Computed values

We ran ωB97M-V//r2SCAN+rVV10 on an inhibitor layer of ethanol (bound by EtOH + OH* → C2H5O* + H2O) on a-HfO2 slab with 6.7 surface OH per nm² (1.19 nm² cell) (remark: r2SCAN+rVV10 missed its lab check on layers' densities and losses; one patch of a glass that a learned potential made) and found that its incremental reaction energy per molecule from 5 to 5.9 molecules per nm² is -0.01 eV and its incremental reaction energy per molecule from 5.9 to 6.7 molecules per nm² is 1.06 eV.